Computed values

## amorphous InGaZnO4 (cooled at 270 K/ps), Zn atom (bonded to 4 O; 3.54 Å from the defect) at interstitial H (charge -1; as H on metal; nearest metals Ga at 1.6 Å, Ga at 2.0 Å, In at 2.6 Å, Zn at 3.5 Å and Zn at 3.5 Å)
r2SCAN results
remark: not checked against measurements; a learned potential made the glass; usually not the lowest form at this charge; without the cell's charged background, about 0.2 eV higher per unit of positive charge; with the core hole its sign may differ
Zn 1s BE shift (initial state only) vs. mean Zn BE of the defect-free film: -0.29 eV
initial-state Zn 1s core-level shift (CLS) from the same atom's binding energy in the pristine structure: -0.46 eV